{"compound": "rhombohedral AlAu4P10", "space_group": "No. 160", "system": "neutral Al antisite on the Au site (Al_Au) (4-fold site), 30-atom cell", "method": "r2SCAN meta-GGA", "average displacement of first-nearest-neighbor atoms away from the defect site [Å]": 0.046, "largest displacement of a host atom [Å]": 0.121}
{"compound": "ZnCd3Se4", "space_group": "Amm2", "method": "vdW-DF-cx", "formation energy per atom [eV/atom]": -0.50}
{"compound": "GaCuY2", "system": "(110)-oriented film, about 7 Å thick, with In for the outermost Ga", "method": "r2SCAN meta-GGA", "remark": "doubtful", "average DOS within approximately ±0.2 eV of the Fermi level [states/eV per atom]": 0.552}
{"compound": "(001)-oriented orthorhombic LiKO surface", "space_group": "No. 64", "system": "6.4 Å film", "method": "r2SCAN meta-GGA", "electron affinity [eV]": 1.57}
{"compound": "tetragonal TaHfSe", "space_group": "No. 129", "system": "two-dimensional structure, 2 layers", "method": "rVV10", "cleaving energy [J/m2]": 0.62}
{"compound": "CsCl-type InLa", "method": "LAK", "average DOS within approximately ±0.4 eV of the Fermi level [states/eV per atom]": 0.593}
{"compound": "tetragonal Ir4FeRu4", "space_group": "No. 139", "method": "r2SCAN meta-GGA", "net magnetic moment μ [Bohr magnetons per atom]": 0.21}
{"compound": "(100)-oriented tetragonal InCuAuPt surface", "space_group": "No. 119", "system": "6.0 Å film", "method": "PET-OMat-S (machine-learned potential)", "specific surface energy [J/m2]": 1.08}